Task: estimate the r2SCAN+rVV10 with HSE06 band edges result for P4/mbm Nb3Si2(100) on I-42d AgInS2(110) (remark: this method failed a lab check: a barrier's change between two metals on one substrate).
Answer: n-type SBH 0.367 eV and p-type SBH 1.09 eV

Q: What does r2SCAN+rVV10 with HSE06 band edges give for YMg(110) on an IGZO(11$\bar{2}$0) substrate (remark: this method failed a lab check: a barrier's change between two metals on one substrate)?
A: The n-type SBH is -0.274 eV and the p-type SBH is 3.26 eV.

Task: estimate the r2SCAN+rVV10 with HSE06 band edges result for diplatinum silicide (112) on a BST50(100) [perovskite (110)] substrate (remark: this method failed a lab check: a barrier's change between two metals on one substrate).
Answer: n-type SBH 0.0507 eV and p-type SBH 3.25 eV

Q: What does r2SCAN+rVV10 with HSE06 band edges give for titanium(0001) on a silver thioarsenate (010) substrate (remark: this method failed a lab check: a barrier's change between two metals on one substrate)?
A: The n-type SBH is 0.907 eV and the p-type SBH is 0.682 eV.

Q: What does r2SCAN+rVV10 with HSE06 band edges give for zirconium(0001) on a lanthanum borate (011) substrate, fit 2 (remark: this method failed a lab check: a barrier's change between two metals on one substrate)?
A: The n-type SBH is 1.65 eV and the p-type SBH is 5.09 eV.

Task: estimate the r2SCAN+rVV10 with HSE06 band edges result for I4/mcm CoSn2(101) on Fd-3m C(110), fit 3 (remark: this method failed a lab check: a barrier's change between two metals on one substrate).
Answer: n-type SBH 4.23 eV and p-type SBH 1.08 eV

Task: estimate the r2SCAN+rVV10 with HSE06 band edges result for the alumina(11$\bar{2}$0) (corundum type)/rhodium(111) interface.
Answer: n-type SBH 4.01 eV

Q: What does r2SCAN+rVV10 with HSE06 band edges give for tungsten disilicide (101) on a silicon disulfide (110) substrate, fit 3 (remark: this method failed a lab check: a barrier's change between two metals on one substrate)?
A: The n-type SBH is 1.80 eV and the p-type SBH is 2.08 eV.

Q: What does r2SCAN+rVV10 with HSE06 band edges give for Pm-3m SmRh(111) on Pnma SrCaGe(001) (remark: this method failed a lab check: a barrier's change between two metals on one substrate; 4f levels left out)?
A: The n-type SBH is 0.475 eV and the p-type SBH is 0.382 eV.

Task: estimate the r2SCAN+rVV10 with HSE06 band edges result for sodium(110) on an aluminum antimonide (110) substrate (remark: this method failed a lab check: a barrier's change between two metals on one substrate).
Answer: n-type SBH 0.822 eV and p-type SBH 0.732 eV

Task: estimate the r2SCAN+rVV10 with HSE06 band edges result for Cu(111) on WO3(−101) (monoclinic tungsten trioxide structure).
Answer: n-type SBH 0.0227 eV

Task: estimate the r2SCAN+rVV10 with HSE06 band edges result for monoclinic molybdenum dioxide (010) on a cubic zirconia(111) substrate, fit 2 (remark: this method failed a lab check: a barrier's change between two metals on one substrate).
Answer: n-type SBH 1.79 eV and p-type SBH 3.20 eV